Simulation summary

Formula  Symmetry  Theory  Result
ordered FeSn₀.₅Ge₀.₅  P3̄m1  DFT (r2SCAN)  calculated density 6.59 g/cm³; energy above the lowest-energy combination of other phases 67 meV/atom; cohesive energy 4.10 eV per atom; D(E_F) 0.40 per eV per atom
Sc₄Ni₂In₃Si  Amm2  DFT (r2SCAN)  calculated density 5.79 g/cm³; energy above the lowest-energy combination of other phases 70 meV/atom; cohesive energy 4.33 eV per atom; D(E_F) 0.56 per eV per atom
ZnGaN₂  R3m  DFT (r2SCAN)  calculated density 5.62 g/cm³; energy above the lowest-energy combination of other phases 75 meV/atom; cohesive energy 3.74 eV per atom; D(E_F) 0.10 per eV per atom
Zn₃NiS₅  P2₁  r2SCAN+rVV10  calculated density 4.25 g/cm³; energy above the lowest-energy combination of other phases 38 meV/atom; cohesive energy 3.58 eV per atom